{"formula": "reaction Al(N(CH3)2)(Me-amd)* → Al(N(CH3)2)* + Me-amd* on Al-terminated NiAl(100)", "case": "Me-amd: N,N'-dimethylacetamidinate", "xc": "optB88-vdW//rev-vdW-DF2", "remark": "the same calculation in rev-vdW-DF2 missed its lab check", "reaction barrier measured from the adsorbed reactant [eV]": 0.58}
{"formula": "the reaction AlI3* → AlI2* + I* on Al-terminated θ-CuAl2(001) precovered with 1.1 iPr-amd per nm²", "case": "1.83 nm² cell, iPr-amd: N,N'-diisopropylacetamidinate", "xc": "optB88-vdW//rev-vdW-DF2", "remark": "the same calculation in rev-vdW-DF2 missed its lab check on clean surfaces' barriers; the surface itself rearranges; the layer rearranges into a higher form than its reference, and a lower one may exist", "reaction barrier measured from the adsorbed reactant [eV]": 0.25, "transition-state energy relative to the gas-phase reactant [eV]": -2.36}
{"formula": "reaction Ru(EtCp)(dmpd)* → Ru(EtCp)* + dmpd* on Ru(10-15) precovered with 5.9 NH per nm²", "case": "1.69 nm² cell, dmpd: 2,4-dimethylpentadienyl", "xc": "optB88-vdW//rev-vdW-DF2", "remark": "the same calculation in rev-vdW-DF2 missed its lab check on clean surfaces' barriers; the layer rearranges into a higher form than its reference, and a lower one may exist; the search may have missed a lower arrangement of the layer", "reaction barrier measured from the adsorbed reactant [eV]": 0.71, "transition-state energy relative to the gas-phase reactant [eV]": -1.45}
{"formula": "surface reaction SiH2Br2_ads → SiH2Br_ads + Br_ads on single-crystal Mo(111)", "xc": "RPBE//rev-vdW-DF2", "remark": "it probably has a faster way to split; the saddle is mainly another motion than the bond's breaking; further bonds break past the saddle", "reaction barrier measured from the adsorbed reactant [eV]": 0.05, "transition-state energy relative to the gas-phase reactant [eV]": 0.10}